Computed values

## RuAlO₃ (R32)
r²SCAN results
shear modulus: 139 GPa
elastic modulus: 354 GPa

## Mg24HgZn7O32 (Pm-3m)
r²SCAN results
magnetic moment: 0.00 μB/atom

## Mg10Ni3Pt27 (I4/m)
r²SCAN results
remark: the magnetic order is undecided
magnetic moment: 0.09 μB/atom

## AlZnSrF₇ (C2/c)
HSE results
calculated bandgap energy: 7.98 eV

## Si₃N₄ (P6/m), face: (1 0 0)
r²SCAN results
E_surf of the energetically most favourable (100) termination: 1.51 J m⁻²

## LuTbBr₃ (Pbam)
r²SCAN+rVV10 results
incompressibility: 17 GPa

## SnMnO₄ (Cmmm)
HSE results
V/N: 10.6 Å^3/atom

## NbTi₄Se₈ (P-3m1)
r²SCAN results
formation enthalpy: -1.25 eV per atom

## GdCuMg₂B₈F₃₂ (P-1)
r²SCAN+rVV10 results
remark: the magnetic order is undecided
maximum on-site magnetic moment: 6.76 μ_B
volume magnetization μ0M: 0.17 T
ferromagnetic stabilization energy relative to the lowest competing magnetic order: 0.0 meV per magnetic atom

## PtGe₂Te₂I₂Cl₂ (P-3m1), Cu-for-Ge substitution (Cu_Ge)
the study of a defect (r²SCAN+rVV10, against HSE06's band edges) results
energy of formation of the defect with the Fermi energy at the gap centre, in the growth limit that favours it: -0.58 eV

## Al₄NiFe₅ (R3m)
r²SCAN results
V/N: 12.1 Å^3/atom

## TaTe4 (P4/mcc)
r²SCAN+rVV10 results
formation enthalpy: -0.28 eV per atom

## Ag2ZnO2 (P41212)
the study of doping limits (r²SCAN, against HSE06's band edges) results
Fermi-level limit for hole doping, measured upward from the top of the valence band: -0.68 eV
EC − EF at the n-type doping limit: 0.02 eV
min(n-type doping limit below CBM, p-type doping limit above VBM): -0.68 eV

## GaAgP₂S₆ (Pbca)
r²SCAN+rVV10 results
ρ_calc: 3.18 g cm⁻³
formation energy ΔEcp relative to the most competing phases: -8 meV atom⁻¹
cohesive energy: 3.59 eV per atom

## CaBaSi₂N₄ (P2₁/c)
r²SCAN+rVV10 results
ρ_calc: 4.35 g cm⁻³
formation energy ΔEcp relative to the most competing phases: 43 meV atom⁻¹
cohesive energy: 5.59 eV per atom

## Ti₅Cu₂O₁₁ (P-1)
r²SCAN+U results
shear modulus: 32 GPa
elastic modulus: 83 GPa